Calculated properties

reaction Ti(N(CH3)2)2Cl2(g) + 2 (CH3)2NNH2(g) → TiN(s) + 4 CH3NCH2(g) + 2 H2(g) + 1/6 N2(g) + 2 HCl(g) + 2/3 NH3(g); r2SCAN+rVV10//rev-vdW-DF2 (remark: this method missed its lab check, putting depositions too far uphill); ΔE_elec of reaction 3.40 eV; Gibbs reaction energy at 200 °C, all gases at 1 bar each -1.39 eV; Gibbs reaction energy at 300 °C, all gases at 1 bar each -2.19 eV; Gibbs reaction energy at 400 °C, all gases at 1 bar each -3.00 eV